First-principles data

compound  symmetry  system  theory  remark  log10 of the vacancy concentration per host atom required to trap 50% of the Br at 100 °C  log10 of the vacancy concentration per host atom required to trap 50% of the Br at 400 °C  log10 of the vacancy concentration per host atom required to trap 50% of the Br at 800 °C
CoSi  P213  Br trapped at a vacancy of Co  r²SCAN+rVV10 on rescaled r²SCAN geometries  not checked against measurements; the small cell strains the interstitial, raising its energy  -57.9  -32.2  -20.4
IrAl  Pm-3m  Br trapped at a vacancy of Al  r²SCAN  not checked against measurements; the real crystal is probably full of vacancies, unlike this ideal one; the small cell strains the interstitial, raising its energy  -72.6  -40.1  -25.0
Al-Sc compound Al3Sc  Pm-3m  Br bound to the Al vacancy  r²SCAN  not checked against measurements  -49.9  -27.7  -17.4